amorphous SiO2 film surface with an areal OH density of 4.1/nm², reaction [C2H3O2]* + MoOCl4 → Cl* + [C2H3O2]MoOCl3 at a full inhibitor layer of acetic acid (bound by AcOH + OH* → C2H3O2* + H2O; 3.4 per nm²), 1.45 nm² cell, gas at 10 Pa by transition-state theory on HSE06-D3(BJ)//r²SCAN+rVV10 (remark: not checked against measurements; an unconfirmed saddle; one patch of a glass that a learned potential made; the slab has a lower form; with estimated vibrations) → Arrhenius activation energy Ea with the adsorbed state as initial state, T = 400 °C 1.98 eV, log k (base 10, k in s⁻¹) for the surface reaction from the adsorbed state at 400 °C -1.6, log kb (base 10, backward reaction, s⁻¹) at 400 °C 3.9, log10 of the reactive uptake coefficient at 400 °C -11.6